{"compound": "BeCdSe2", "space_group": "I-42d", "method": "PET-MAD-S 1.6 (machine-learned potential)", "Voigt–Reuss–Hill shear modulus [GPa]": 30.42, "polycrystalline Young's modulus (Hill) [GPa]": 78.22, "elastic stiffness c11 [GPa]": 92.95, "elastic stiffness c12 [GPa]": 48.10, "elastic stiffness c13 [GPa]": 47.56, "elastic stiffness c33 [GPa]": 77.41}
{"compound": "Xe", "space_group": "P63/mmc", "system": "at 1.5 GPa", "method": "r²SCAN+D3(BJ)", "Voigt–Reuss–Hill shear modulus [GPa]": 5.52, "polycrystalline Young's modulus (Hill) [GPa]": 14.30, "elastic stiffness c11 [GPa]": 19.64, "elastic stiffness c12 [GPa]": 9.06, "elastic stiffness c13 [GPa]": 6.21}
{"compound": "Ni2PtMn", "space_group": "Pmmm", "method": "MACE-MPA-0 (machine-learned potential)", "Voigt–Reuss–Hill shear modulus [GPa]": 81.12, "polycrystalline Young's modulus (Hill) [GPa]": 211.7, "maximum zone-centre phonon frequency ω_max of the modelled cell [cm^-1]": 230.4, "Poisson's ratio from the Hill-averaged bulk and shear moduli": 0.305, "v_L (polycrystal) [km/s]": 4.947, "isotropic aggregate V_S [km/s]": 2.621}
{"compound": "In3Al2N2Sb3", "space_group": "R3m", "method": "MACE-MPA-0 (machine-learned potential)", "Voigt–Reuss–Hill shear modulus [GPa]": 15.94, "polycrystalline Young's modulus (Hill) [GPa]": 43.69, "elastic stiffness c11 [GPa]": 72.57, "elastic stiffness c12 [GPa]": 42.82, "elastic stiffness c13 [GPa]": 45.69, "elastic stiffness c33 [GPa]": 100.2}
{"compound": "Fe4Pt3Ag2", "space_group": "C2/m", "method": "SevenNet-0 (machine-learned potential)", "Voigt–Reuss–Hill shear modulus [GPa]": 35.55, "polycrystalline Young's modulus (Hill) [GPa]": 97.58, "Poisson's ratio from the Hill-averaged bulk and shear moduli": 0.372, "v_L (polycrystal) [km/s]": 3.677, "isotropic aggregate V_S [km/s]": 1.657, "θ_D from elastic constants [K]": 227.7}
{"compound": "In2Al3PAs4", "space_group": "Imm2", "method": "PET-OMat-S (machine-learned potential)", "Voigt–Reuss–Hill shear modulus [GPa]": 33.78, "polycrystalline Young's modulus (Hill) [GPa]": 85.65, "Poisson's ratio from the Hill-averaged bulk and shear moduli": 0.268, "Vickers hardness (empirical model) [GPa]": 5.101, "v_L (polycrystal) [km/s]": 5.016, "isotropic aggregate V_S [km/s]": 2.826}
{"compound": "Cd3Zn4SSe6", "space_group": "Cm", "method": "PET-OMat-S (machine-learned potential)", "Voigt–Reuss–Hill shear modulus [GPa]": 21.79, "polycrystalline Young's modulus (Hill) [GPa]": 57.21, "Poisson's ratio from the Hill-averaged bulk and shear moduli": 0.313, "v_L (polycrystal) [km/s]": 3.954, "isotropic aggregate V_S [km/s]": 2.063, "θ_D from elastic constants [K]": 233.2}
{"compound": "Co3Cu", "space_group": "Pmmn", "method": "SevenNet-l3i5 (machine-learned potential)", "Voigt–Reuss–Hill shear modulus [GPa]": 68.66, "polycrystalline Young's modulus (Hill) [GPa]": 187.2, "Poisson's ratio from the Hill-averaged bulk and shear moduli": 0.363, "v_L (polycrystal) [km/s]": 5.955, "isotropic aggregate V_S [km/s]": 2.762, "θ_D from elastic constants [K]": 415.4}
{"compound": "NpSb", "space_group": "P4/mmm", "method": "PET-OMat-S (machine-learned potential)", "Voigt–Reuss–Hill shear modulus [GPa]": 23.24, "polycrystalline Young's modulus (Hill) [GPa]": 62.32, "elastic stiffness c11 [GPa]": 88.56, "elastic stiffness c12 [GPa]": 47.61, "elastic stiffness c13 [GPa]": 56.88, "elastic stiffness c33 [GPa]": 89.81}
{"compound": "K3BSb2", "space_group": "C2/c", "method": "PET-MAD-S 1.6 (machine-learned potential)", "Voigt–Reuss–Hill shear modulus [GPa]": 6.83, "polycrystalline Young's modulus (Hill) [GPa]": 17.73, "Poisson's ratio from the Hill-averaged bulk and shear moduli": 0.298, "v_L (polycrystal) [km/s]": 2.928, "isotropic aggregate V_S [km/s]": 1.571, "θ_D from elastic constants [K]": 156.5}
{"compound": "MnCo3Pd", "space_group": "Imm2", "method": "MACE-MPA-0 (machine-learned potential)", "Voigt–Reuss–Hill shear modulus [GPa]": 59.17, "polycrystalline Young's modulus (Hill) [GPa]": 153.2, "Poisson's ratio from the Hill-averaged bulk and shear moduli": 0.295, "v_L (polycrystal) [km/s]": 4.724, "isotropic aggregate V_S [km/s]": 2.548, "θ_D from elastic constants [K]": 366.6}
{"compound": "KBiZr2O6", "space_group": "R3", "method": "r2SCAN meta-GGA", "Voigt–Reuss–Hill shear modulus [GPa]": 65.18, "polycrystalline Young's modulus (Hill) [GPa]": 161.1, "elastic stiffness c11 [GPa]": 211.5, "elastic stiffness c12 [GPa]": 77.79, "elastic stiffness c13 [GPa]": 47.31}
{"compound": "Heusler AuAgZn2", "method": "MACE-MPA-0 (machine-learned potential)", "Voigt–Reuss–Hill shear modulus [GPa]": 18.63, "polycrystalline Young's modulus (Hill) [GPa]": 52.69, "elastic stiffness c11 [GPa]": 107.5, "elastic stiffness c12 [GPa]": 100.1, "elastic stiffness c44 [GPa]": 45.77, "Poisson's ratio from the Hill-averaged bulk and shear moduli": 0.414}
{"compound": "LuIn2BiTe4", "space_group": "P2/m", "method": "PET-OMat-S (machine-learned potential)", "Voigt–Reuss–Hill shear modulus [GPa]": 16.95, "polycrystalline Young's modulus (Hill) [GPa]": 42.23, "Poisson's ratio from the Hill-averaged bulk and shear moduli": 0.246, "v_L (polycrystal) [km/s]": 2.719, "isotropic aggregate V_S [km/s]": 1.579, "θ_D from elastic constants [K]": 160.5}
{"compound": "Ge3Sn2SeTe4", "space_group": "Cm", "method": "PET-OMat-S (machine-learned potential)", "Voigt–Reuss–Hill shear modulus [GPa]": 16.37, "polycrystalline Young's modulus (Hill) [GPa]": 41.36, "Poisson's ratio from the Hill-averaged bulk and shear moduli": 0.263, "v_L (polycrystal) [km/s]": 2.947, "isotropic aggregate V_S [km/s]": 1.670, "θ_D from elastic constants [K]": 178.8}
{"compound": "TlGaSSe", "space_group": "P3m1", "method": "rev-vdW-DF2", "Voigt–Reuss–Hill shear modulus [GPa]": 15.95, "polycrystalline Young's modulus (Hill) [GPa]": 40.01, "elastic stiffness c11 [GPa]": 69.65, "elastic stiffness c12 [GPa]": 17.70, "elastic stiffness c13 [GPa]": 15.75, "elastic stiffness c33 [GPa]": 28.86}
{"compound": "BaSr4O5", "space_group": "C2/m", "method": "rigid-ion Morse (force field)", "Voigt–Reuss–Hill shear modulus [GPa]": 38.20, "polycrystalline Young's modulus (Hill) [GPa]": 97.14, "Poisson's ratio from the Hill-averaged bulk and shear moduli": 0.272, "v_L (polycrystal) [km/s]": 4.786, "isotropic aggregate V_S [km/s]": 2.681, "θ_D from elastic constants [K]": 340.6}
{"compound": "PdAu4", "space_group": "Immm", "method": "EAM (force field)", "Voigt–Reuss–Hill shear modulus [GPa]": 31.78, "polycrystalline Young's modulus (Hill) [GPa]": 89.81, "Poisson's ratio from the Hill-averaged bulk and shear moduli": 0.413, "v_L (polycrystal) [km/s]": 3.452, "isotropic aggregate V_S [km/s]": 1.330, "θ_D from elastic constants [K]": 176.3}
{"compound": "HfSiS", "space_group": "P4/nmm", "method": "DFT (PBEsol)", "Voigt–Reuss–Hill shear modulus [GPa]": 101.8, "polycrystalline Young's modulus (Hill) [GPa]": 248.6, "elastic stiffness c11 [GPa]": 273.2, "elastic stiffness c12 [GPa]": 91.03, "elastic stiffness c13 [GPa]": 87.02, "elastic stiffness c33 [GPa]": 262.5}
{"compound": "Fe2Rh2Pd3", "space_group": "R3m", "method": "MACE-MPA-0 (machine-learned potential)", "Voigt–Reuss–Hill shear modulus [GPa]": 76.66, "polycrystalline Young's modulus (Hill) [GPa]": 200.8, "elastic stiffness c11 [GPa]": 298.1, "elastic stiffness c12 [GPa]": 118.6, "elastic stiffness c13 [GPa]": 108.5, "elastic stiffness c33 [GPa]": 315.4}
{"compound": "Mg6SnO8", "space_group": "Fm-3m", "method": "MACE-MPA-0 (machine-learned potential)", "Voigt–Reuss–Hill shear modulus [GPa]": 81.54, "polycrystalline Young's modulus (Hill) [GPa]": 201.7, "elastic stiffness c11 [GPa]": 200.8, "elastic stiffness c12 [GPa]": 90.96, "elastic stiffness c44 [GPa]": 106.3, "Poisson's ratio from the Hill-averaged bulk and shear moduli": 0.236}
{"compound": "PbGeO4", "space_group": "Cmmm", "method": "SevenNet-0 (machine-learned potential)", "Voigt–Reuss–Hill shear modulus [GPa]": 61.04, "polycrystalline Young's modulus (Hill) [GPa]": 160.2, "Poisson's ratio from the Hill-averaged bulk and shear moduli": 0.312, "v_L (polycrystal) [km/s]": 5.330, "isotropic aggregate V_S [km/s]": 2.785, "θ_D from elastic constants [K]": 404.1}
{"compound": "Ca2Cu2PAs", "space_group": "P-6m2", "method": "PET-MAD-S 1.6 (machine-learned potential)", "Voigt–Reuss–Hill shear modulus [GPa]": 49.23, "polycrystalline Young's modulus (Hill) [GPa]": 119.4, "elastic stiffness c11 [GPa]": 165.3, "elastic stiffness c12 [GPa]": 43.90, "elastic stiffness c13 [GPa]": 32.20, "elastic stiffness c33 [GPa]": 97.99}
{"compound": "MgSbTe2I", "space_group": "C2/m", "method": "PET-OMAD-S (machine-learned potential)", "Voigt–Reuss–Hill shear modulus [GPa]": 14.09, "polycrystalline Young's modulus (Hill) [GPa]": 35.18, "Poisson's ratio from the Hill-averaged bulk and shear moduli": 0.249, "v_L (polycrystal) [km/s]": 2.761, "isotropic aggregate V_S [km/s]": 1.597, "θ_D from elastic constants [K]": 166.7}
{"compound": "In5Ga3As8", "space_group": "C2/m", "method": "r2SCAN meta-GGA", "Voigt–Reuss–Hill shear modulus [GPa]": 32.15, "polycrystalline Young's modulus (Hill) [GPa]": 84.31, "Poisson's ratio from the Hill-averaged bulk and shear moduli": 0.311, "v_L (polycrystal) [km/s]": 4.184, "isotropic aggregate V_S [km/s]": 2.191, "θ_D from elastic constants [K]": 262.7}
{"compound": "LiScHf2O6", "space_group": "R3", "method": "SevenNet-0+D3(BJ) (machine-learned potential)", "Voigt–Reuss–Hill shear modulus [GPa]": 73.10, "polycrystalline Young's modulus (Hill) [GPa]": 186.1, "elastic stiffness c11 [GPa]": 236.2, "elastic stiffness c12 [GPa]": 96.27, "elastic stiffness c13 [GPa]": 88.34, "elastic stiffness c33 [GPa]": 211.2}
{"compound": "LaNi7O12", "space_group": "Im-3", "method": "CHGNet 0.3.0 (machine-learned potential)", "Voigt–Reuss–Hill shear modulus [GPa]": 28.64, "polycrystalline Young's modulus (Hill) [GPa]": 80.59, "elastic stiffness c11 [GPa]": 195.4, "elastic stiffness c12 [GPa]": 119.4, "elastic stiffness c44 [GPa]": 23.66, "Poisson's ratio from the Hill-averaged bulk and shear moduli": 0.407}
{"compound": "Na2LiCoH6", "space_group": "P-3m1", "method": "MACE-MPA-0 (machine-learned potential)", "Voigt–Reuss–Hill shear modulus [GPa]": 16.18, "polycrystalline Young's modulus (Hill) [GPa]": 41.47, "elastic stiffness c11 [GPa]": 62.73, "elastic stiffness c12 [GPa]": 19.87, "elastic stiffness c13 [GPa]": 6.20, "elastic stiffness c33 [GPa]": 96.55}
{"compound": "MgB2GeN4", "space_group": "I-42m", "method": "r2SCAN meta-GGA", "Voigt–Reuss–Hill shear modulus [GPa]": 152.9, "polycrystalline Young's modulus (Hill) [GPa]": 381.6, "elastic stiffness c11 [GPa]": 371.0, "elastic stiffness c12 [GPa]": 185.8, "elastic stiffness c13 [GPa]": 172.6}
{"compound": "LaRhSiP", "space_group": "P4/nmm", "method": "PET-OMat-S (machine-learned potential)", "Voigt–Reuss–Hill shear modulus [GPa]": 57.38, "polycrystalline Young's modulus (Hill) [GPa]": 144.0, "elastic stiffness c11 [GPa]": 183.6, "elastic stiffness c12 [GPa]": 82.73, "elastic stiffness c13 [GPa]": 43.13, "elastic stiffness c33 [GPa]": 179.8}
{"compound": "Sc5Pt4Si", "space_group": "P4/mmm", "method": "PET-OMat-S (machine-learned potential)", "Voigt–Reuss–Hill shear modulus [GPa]": 36.10, "polycrystalline Young's modulus (Hill) [GPa]": 98.70, "elastic stiffness c11 [GPa]": 157.1, "elastic stiffness c12 [GPa]": 105.3, "elastic stiffness c13 [GPa]": 108.4, "elastic stiffness c33 [GPa]": 154.5}
{"compound": "Cu3CoPt2Ni2", "space_group": "Pmmm", "method": "PET-OMat-S (machine-learned potential)", "Voigt–Reuss–Hill shear modulus [GPa]": 67.79, "polycrystalline Young's modulus (Hill) [GPa]": 180.7, "Poisson's ratio from the Hill-averaged bulk and shear moduli": 0.333, "v_L (polycrystal) [km/s]": 4.636, "isotropic aggregate V_S [km/s]": 2.322, "θ_D from elastic constants [K]": 334.1}